{"formula": "interface between Zr3Pt and a-HfSiO4", "xc": "r2SCAN meta-GGA", "remark": "a learned potential made the glass", "work function of the parted electrode [eV]": 3.31, "unrelaxed work of separation [J/m²]": 2.41}
{"formula": "interface between La3Mg and a-Al2O3", "xc": "r2SCAN meta-GGA", "remark": "a learned potential made the glass", "work function of the parted electrode [eV]": 2.69}
{"formula": "interface between Nb3Au and a-HfO2", "xc": "r2SCAN meta-GGA", "remark": "a learned potential made the glass", "work function of the parted electrode [eV]": 3.96, "unrelaxed work of separation [J/m²]": 2.22}
{"formula": "interface between ReZr and a-Al2O3", "xc": "r2SCAN meta-GGA", "remark": "a learned potential made the glass", "work function of the parted electrode [eV]": 3.26, "unrelaxed work of separation [J/m²]": 3.13}
{"formula": "Co3Al on amorphous HfO2", "xc": "r2SCAN meta-GGA", "remark": "a learned potential made the glass", "work function of the parted electrode [eV]": 4.21, "unrelaxed work of separation [J/m²]": 2.32}
{"formula": "Tl3Hf on amorphous Al2O3", "xc": "r2SCAN meta-GGA", "remark": "a learned potential made the glass", "work function of the parted electrode [eV]": 3.65, "unrelaxed work of separation [J/m²]": 0.589}
{"formula": "interface between Ti3Hf and a-ZrO2", "xc": "r2SCAN meta-GGA", "remark": "a learned potential made the glass", "work function of the parted electrode [eV]": 3.59, "unrelaxed work of separation [J/m²]": 4.57}
{"formula": "interface between Hf3Sn and a-ZrO2", "xc": "r2SCAN meta-GGA", "remark": "a learned potential made the glass", "work function of the parted electrode [eV]": 3.58, "unrelaxed work of separation [J/m²]": 3.19}